We ran G₀W₀@r2SCAN (with r2SCAN's spin-orbit coupling added) on Au2TeBr6 (space group R-3) and found that its computed spin-orbit-corrected G0W0 minimum direct gap is 2.30 eV and its computed energy of the minimum direct gap above Eg in G₀W₀ with SO coupling is 0.10 eV.
When MgCdSi2As4 (space group I-4) is calculated with G₀W₀@r2SCAN (with r2SCAN's spin-orbit coupling added), the computed spin-orbit-corrected G0W0 minimum direct gap is 2.04 eV and the computed energy of the minimum direct gap above Eg in G₀W₀ with SO coupling is 0.02 eV.
We ran G₀W₀@r2SCAN (with r2SCAN's spin-orbit coupling added) on Li2(NH3)2AsH (space group C2) and found that its computed spin-orbit-corrected G0W0 minimum direct gap is 3.74 eV and its computed energy of the minimum direct gap above Eg in G₀W₀ with SO coupling is 0.04 eV.
We ran G₀W₀@r2SCAN (with r2SCAN's spin-orbit coupling added) on Ga2SeS (space group P-3m1) and found that its computed spin-orbit-corrected G0W0 minimum direct gap is 2.59 eV and its computed energy of the minimum direct gap above Eg in G₀W₀ with SO coupling is 0.03 eV.
When MgHgAs4 (space group F222) is calculated with G₀W₀@r2SCAN (with r2SCAN's spin-orbit coupling added), the computed spin-orbit-corrected G0W0 minimum direct gap is 1.58 eV and the computed energy of the minimum direct gap above Eg in G₀W₀ with SO coupling is 0.64 eV.
When Bi2Ge2O7 (space group I-42d) is calculated with G₀W₀@r2SCAN (with r2SCAN's spin-orbit coupling added), the computed spin-orbit-corrected G0W0 minimum direct gap is 4.19 eV and the computed energy of the minimum direct gap above Eg in G₀W₀ with SO coupling is 0.54 eV.
When 2H-tungsten sulfoselenide (space group P6_3mc) is calculated with G₀W₀@r2SCAN (with r2SCAN's spin-orbit coupling added), the computed spin-orbit-corrected G0W0 minimum direct gap is 1.88 eV and the computed energy of the minimum direct gap above Eg in G₀W₀ with SO coupling is 0.49 eV.
We ran G₀W₀@r2SCAN (with r2SCAN's spin-orbit coupling added) on ordered In0.5Al0.5N (space group Pmc2_1) and found that its computed spin-orbit-corrected G0W0 minimum direct gap is 2.84 eV and its computed energy of the minimum direct gap above Eg in G₀W₀ with SO coupling is 0.00 eV.
We ran G₀W₀@r2SCAN (with r2SCAN's spin-orbit coupling added) on κ-Ga2O3 (space group Pna21) and found that its computed spin-orbit-corrected G0W0 minimum direct gap is 4.96 eV and its computed energy of the minimum direct gap above Eg in G₀W₀ with SO coupling is 0.00 eV.
When AgMg3Pd(PO4)3 (space group Imma) is calculated with G₀W₀@r2SCAN (with r2SCAN's spin-orbit coupling added), the computed spin-orbit-corrected G0W0 minimum direct gap is 3.45 eV and the computed energy of the minimum direct gap above Eg in G₀W₀ with SO coupling is 0.04 eV.
We ran G₀W₀@r2SCAN (with r2SCAN's spin-orbit coupling added) on BeGeAs2 (space group Pna2_1) and found that its computed spin-orbit-corrected G0W0 minimum direct gap is 1.58 eV and its computed energy of the minimum direct gap above Eg in G₀W₀ with SO coupling is 0.35 eV.
We ran G₀W₀@r2SCAN (with r2SCAN's spin-orbit coupling added) on Cd6ZnSb2Te4 (space group C2) and found that its computed spin-orbit-corrected G0W0 minimum direct gap is 0.86 eV and its computed energy of the minimum direct gap above Eg in G₀W₀ with SO coupling is 0.00 eV.
We ran G₀W₀@r2SCAN (with r2SCAN's spin-orbit coupling added) on HgZn2Te3 (space group Cc) and found that its computed spin-orbit-corrected G0W0 minimum direct gap is 1.30 eV and its computed energy of the minimum direct gap above Eg in G₀W₀ with SO coupling is 0.00 eV.
We ran G₀W₀@r2SCAN (with r2SCAN's spin-orbit coupling added) on Ca3GaAs3 (space group Pnma) and found that its computed spin-orbit-corrected G0W0 minimum direct gap is 1.27 eV and its computed energy of the minimum direct gap above Eg in G₀W₀ with SO coupling is 0.00 eV.
When Li2SrCdAs2 (space group P-3m1) is calculated with G₀W₀@r2SCAN (with r2SCAN's spin-orbit coupling added), the computed spin-orbit-corrected G0W0 minimum direct gap is 1.37 eV.
When ordered AcAs0.25P0.75 (space group Pm-3m) is calculated with G₀W₀@r2SCAN (with r2SCAN's spin-orbit coupling added), the computed spin-orbit-corrected G0W0 minimum direct gap is 0.41 eV and the computed energy of the minimum direct gap above Eg in G₀W₀ with SO coupling is 0.00 eV.
We ran G₀W₀@r2SCAN (with r2SCAN's spin-orbit coupling added) on Bi2O3 (space group Fd-3m) and found that its computed spin-orbit-corrected G0W0 minimum direct gap is 3.96 eV and its computed energy of the minimum direct gap above Eg in G₀W₀ with SO coupling is 0.07 eV.
We ran G₀W₀@r2SCAN (with r2SCAN's spin-orbit coupling added) on CdSnO3 (cadmium metastannate) (space group Pnma) and found that its computed spin-orbit-corrected G0W0 minimum direct gap is 2.83 eV and its computed energy of the minimum direct gap above Eg in G₀W₀ with SO coupling is 0.00 eV.
We ran G₀W₀@r2SCAN (with r2SCAN's spin-orbit coupling added) on AlAs (aluminum arsenide) and found that its computed spin-orbit-corrected G0W0 minimum direct gap is 3.11 eV and its computed energy of the minimum direct gap above Eg in G₀W₀ with SO coupling is 0.75 eV.
We ran G₀W₀@r2SCAN (with r2SCAN's spin-orbit coupling added) on ordered In0.2Ga0.8As (space group P2_1) and found that its computed spin-orbit-corrected G0W0 minimum direct gap is 1.15 eV and its computed energy of the minimum direct gap above Eg in G₀W₀ with SO coupling is 0.00 eV.
We ran G₀W₀@r2SCAN (with r2SCAN's spin-orbit coupling added) on SnS2 (tin(IV) sulfide) (space group I-42d) and found that its computed spin-orbit-corrected G0W0 minimum direct gap is 3.17 eV and its computed energy of the minimum direct gap above Eg in G₀W₀ with SO coupling is 0.00 eV.
We ran G₀W₀@r2SCAN (with r2SCAN's spin-orbit coupling added) on Ca3PbSe3S (space group Pm-3m) and found that its computed spin-orbit-corrected G0W0 minimum direct gap is 0.71 eV and its computed energy of the minimum direct gap above Eg in G₀W₀ with SO coupling is 0.00 eV.
When Ac4CdP4Te (space group P3m1) is calculated with G₀W₀@r2SCAN (with r2SCAN's spin-orbit coupling added), the computed spin-orbit-corrected G0W0 minimum direct gap is 1.08 eV and the computed energy of the minimum direct gap above Eg in G₀W₀ with SO coupling is 0.31 eV.
We ran G₀W₀@r2SCAN (with r2SCAN's spin-orbit coupling added) on La3BiO2S4 (space group P2_1/m) and found that its computed spin-orbit-corrected G0W0 minimum direct gap is 2.88 eV and its computed energy of the minimum direct gap above Eg in G₀W₀ with SO coupling is 0.16 eV.